Simulation summary

r²SCAN run on NaZnSiO3(OH) (space group P212121) finished: maximum polar LO phonon wavenumber = 2924 cm^-1
r²SCAN run on Ga2CaAs2 (space group P63/mmc) finished: maximum polar LO phonon wavenumber = 256 cm^-1
r²SCAN run on Tm2O2S (space group P-3m1) finished: maximum polar LO phonon wavenumber = 570 cm^-1
r2SCAN and r2SCAN+rVV10 run on SrCaTe2 (space group R-3m) finished: maximum polar LO phonon wavenumber = 217 cm^-1
r2SCAN+U and HSE06 run on Mn3Mg2O8 (space group R-3m) finished: maximum polar LO phonon wavenumber = 739 cm^-1
r2SCAN+U and HSE06 run on Au2MnF8 (space group P21/c) finished: maximum polar LO phonon wavenumber = 638 cm^-1
r2SCAN and r2SCAN+rVV10 run on SnMgAg2Se4 (space group I-4) finished: maximum polar LO phonon wavenumber = 298 cm^-1
r2SCAN+U and HSE06 run on AgCrS2O8 (space group C2/m) finished: maximum polar LO phonon wavenumber = 1285 cm^-1
PBEsol+U run on LiAg3Ru2O6 (space group C2/m) finished: maximum polar LO phonon wavenumber = 695 cm^-1
r²SCAN run on Sn4AuRb3 (space group Pmmn) finished: maximum polar LO phonon wavenumber = 183 cm^-1
r²SCAN run on BiLuO3 (space group R3c) finished: maximum polar LO phonon wavenumber = 572 cm^-1
r²SCAN run on SnSc2MgO6 (space group R3) finished: maximum polar LO phonon wavenumber = 718 cm^-1
r²SCAN run on Dy3SbO3 (space group C2/m) finished: maximum polar LO phonon wavenumber = 585 cm^-1
r2SCAN and r2SCAN+rVV10 run on SnSr2SeS3 (space group Ama2) finished: maximum polar LO phonon wavenumber = 373 cm^-1
r2SCAN+U+rVV10 and HSE06 run on CoBr2 (space group P-3m1) finished: maximum polar LO phonon wavenumber = 224 cm^-1
r2SCAN+U and HSE06 run on VTi2O6 (space group Pnnm) finished: maximum polar LO phonon wavenumber = 854 cm^-1
r2SCAN+U and HSE06 run on Ca3Mn(SO4)2(OH)6·3H2O (space group P63/mmc) finished: maximum polar LO phonon wavenumber = 3610 cm^-1
r²SCAN run on TiRb2O3 (space group Cmce) finished: maximum polar LO phonon wavenumber = 860 cm^-1
r2SCAN+U and PBEsol+U run on CaNi2FeP3O12 (space group Imma) finished: maximum polar LO phonon wavenumber = 1168 cm^-1
r²SCAN run on CuAg2PS4 (space group I-4) finished: maximum polar LO phonon wavenumber = 507 cm^-1
r2SCAN and r2SCAN+rVV10 run on Bi4Se3S3 (space group Pmc21) finished: maximum polar LO phonon wavenumber = 280 cm^-1
r²SCAN run on WO5Te (space group Cc) finished: maximum polar LO phonon wavenumber = 997 cm^-1
r2SCAN+U and HSE06 run on ZnCoPO5H (space group P-1) finished: maximum polar LO phonon wavenumber = 3612 cm^-1
r2SCAN and r2SCAN+rVV10 run on defect chalcopyrite HgGa2Se4 (space group I-4) finished: maximum polar LO phonon wavenumber = 274 cm^-1
r2SCAN+U and HSE06 run on MoAlO4 (space group Cmmm) finished: maximum polar LO phonon wavenumber = 891 cm^-1
r2SCAN and r2SCAN+rVV10 run on Ba2ZnAsN (space group P21/m) finished: maximum polar LO phonon wavenumber = 604 cm^-1
r2SCAN+U and HSE06 run on CoNiF4 (space group Cmmm) finished: maximum polar LO phonon wavenumber = 549 cm^-1
r²SCAN run on Ba2LuBiO6 (space group R-3) finished: maximum polar LO phonon wavenumber = 647 cm^-1
r²SCAN run on BiBaO2I (space group Cmcm) finished: maximum polar LO phonon wavenumber = 551 cm^-1
r²SCAN run on triclinic W2La2O9 finished: maximum polar LO phonon wavenumber = 921 cm^-1
r²SCAN run on BaAsF5 (space group P-1) finished: maximum polar LO phonon wavenumber = 642 cm^-1
r²SCAN run on MgTaNbO6 (space group P21212) finished: maximum polar LO phonon wavenumber = 911 cm^-1